{"compound": "model Mo native-oxide surface (amorphous MoO₃, 4.1 OH sites/nm²) with respect to amorphous SiO₂ (4.1 OH sites/nm²)", "system": "initial uptake of MoCl5 after the inhibitor 3-hexyne (100 Pa; a layer with a one-molecule gap in each cell wherever it stays), precursor at 10 Pa", "method": "transition-state theory on HSE06-D3(BJ)//r2SCAN+rVV10 (no better than guessing on published processes)", "remark": "r2SCAN+rVV10 missed its lab check on sticking probabilities; first steps on ideal surfaces, not a film's selectivity; one patch of a glass that a learned potential made; the limits are for a further step that takes 1 s or no time; the slab has a lower form; this approach missed its lab check on selectivity; uptake on SiO2 may be too low; uptake on oxidised Mo is rough", "lower bound on log10 of the oxidized Mo:SiO₂ uptake-rate ratio at 250 °C": -4.1, "lower bound on log10 of the oxidized Mo:SiO₂ uptake-rate ratio at 550 °C": -2.7, "upper end of the estimated range of log10 of the oxidized Mo to SiO₂ uptake rate ratio at 250 °C": -1.7, "upper end of the estimated range of log10 of the oxidized Mo to SiO₂ uptake rate ratio at 550 °C": -1.2}